r2SCAN molecular dynamics run on (111)-oriented Si slab terminated with one H per top atom and then given 0.9 F-for-H substitutions per nm², recoil ejection of SiF from the surface, SiF group with 3 Si–Si bonds to the solid and its Si at 1.63 Å below the outermost atom, launched as a whole with 8.119 eV along the outward normal, 1.15 nm² surface cell, T = 0 K, single trajectory finished: greatest force pulling the SiF back = 4.91 eV/Å, rise of the SiF at the greatest force = 1.02 Å, angle of its flight from the normal (as the SiF comes clear) = 1 degrees, kinetic energy of its lateral motion (as the SiF comes clear) = 0.00 eV, kinetic energy of its rotation and vibration (as the SiF comes clear) = 0.06 eV, kinetic energy of the slab (as the SiF comes clear) = 0.87 eV